CoPtCu5 (No. 160), -2.4% biaxial strain in the (0001) plane
functional: PBEsol
near-Fermi-level density of states (DOS, window half-width ≈ 0.2 eV): 0.495 states/eV per atom
degree of spin polarisation around EF: -34.47 %
highest spin magnetic moment among all atomic sites: 1.567 μ_B
direction-averaged in-plane stress σip (positive for tension): -11.51 GPa

Pd3SeS5 (No. 146)
functional: rMGGAC
near-Fermi-level density of states (DOS, window half-width ≈ 0.2 eV): 0.249 states/eV per atom